According to SCAN, Mg4RhHg2Ag [R-3m, No. 166] (remark: doubtful: it includes the strain energy of another functional's geometry) has a ΔH_f of -0.4 eV per atom.

According to GGA-PBEsol, CaAg2GeS4 [I-42m, No. 121] has a ΔH_f of -0.7 eV per atom.